Computed values

potassium hexaiodorhenate [Fm3̄m] by PBE => unit-cell edge length a 11.50 Å, density 4.481 g/cc, mean NN distance 3.040 Å, ⟨dNN⟩ for I 2.747 Å
iron palladium(101̄0) surface [P6₃/mmc], 4.6 Å film by PBE => electron work function 4.45 eV
zincblende boron nitride(110) surface, 7.7 Å film by PBE => IP 6.59 eV
Ru₂Pt(010) surface [Immm], 5.7 Å film by SevenNet-l3i5 (machine-learned potential) => γ_surf 2.48 J/m²
Sn₄C₃Ge [P3m1] by r²SCAN => computed band gap 0.00 eV
Sn₃S₅Se [P3m1], Cl replacing S (ClS) (site 5 of 5), 1 in 20 by PBE+D3(BJ) => substitution energy -0.27 eV
ordered Sc₀.₂₅In₀.₂₅Ga₀.₂₅Al₀.₂₅N [P2/m] by PBEsol => formation enthalpy -0.80 eV/atom
GeSc₂SeTe₃ [Imm2], neutral Te-site vacancy (VTe) (site 1 of 3), 35-atom cell, from the pure elements by PBEsol => formation enthalpy 2.04 eV
yttrium niobate(010) surface [P2/c], 10.8 Å film by PBE => EA 3.83 eV
WNbS₄, two-dimensional crystal by LDA => computed band gap 0.00 eV
Al₂NP(112̄0) surface [P3m1], 6.9 Å film by PBEsol => IP 5.30 eV
cubic tantalum carbide by r2SCAN+rVV10 => DOS near EF (about ±0.2 eV) 0.297 states/eV per atom, avg. Fermi velocity vF 10.13 10⁵ m/s
ordered InSb₀.₅As₀.₅ [P4̄m2] by PBEsol (remark: doubtful: it includes the strain energy of another functional's geometry) => enthalpy of mixing ΔH_mix from the F4̄3m end members InSb and InAs 21.27 meV per atom
Sc₂H₃P₃O₉ [P6₃/m], neutral Sc-site vacancy (VSc), 34-atom cell by r2SCAN0 => computed largest eigenvalue gap in the neighborhood of the Fermi level 4.691 eV, computed gap between the highest occupied and lowest unoccupied levels 2.772 eV, total magnetization of the cell 3 μB, largest atomic spin magnetic moment 0.559 μB
zincblende cadmium telluride(110) surface [F4̄3m], 18.4 Å film by r²SCAN (remark: doubtful: it includes the strain energy of another functional's geometry) => γ_surf 0.27 J/m²
CaPbHfTiO₆ [Pm] by PBEsol => formation enthalpy -2.84 eV/atom
PtPdSe₄ [P2₁/c] by PBEsol => unit-cell edge length a 5.732 Å, lattice parameter b 5.863 Å, c-axis length 7.806 Å, density 7.817 g/cc, mean NN distance 2.421 Å, β (conventional cell) 90.66 deg
W2MoSi6 [C2/m], neutral Si vacancy (next to 5 Si and 5 W), 27-atom cell, from the pure elements by vdW-DF-cx (remark: doubtful: it includes the strain energy of another functional's geometry) => formation enthalpy 3.05 eV
Mn3IrN [Pm-3m] by LDA (remark: doubtful) => DOS near EF (about ±0.4 eV) 1.255 states/eV per atom
TiPdAlAs(100) surface [Pmn2₁], 3.6 Å film by PBE => EA 4.22 eV
Li₄Mg₂PbSn [R3̄m], neutral Sn-site vacancy (VSn), 32-atom cell, from the pure elements by MS2 (remark: doubtful: it includes the strain energy of another functional's geometry) => formation enthalpy 2.11 eV
Cs₂GeI₆(111) surface [Fm3̄m], 13.1 Å film by PBEsol => mean NN distance 3.020 Å, film thickness (nucleus to nucleus) 9.702 Å, shortest interatomic contact 2.752 Å
Ca2OsH6 [Fm-3m], (111) surface, 4.1 Å film by PET-MAD-S 1.6 (machine-learned potential) => γ_surf 0.62 J/m²
L12-ordered Fe₃Pt, Pb replacing Pt (PbPt), 25% Pb by TPSS => DOS near EF (about ±0.4 eV) 1.020 states/eV per atom, near-EF spin polarization -45.57 %, total magnetization of the cell 31.2 μB, largest atomic spin magnetic moment 2.531 μB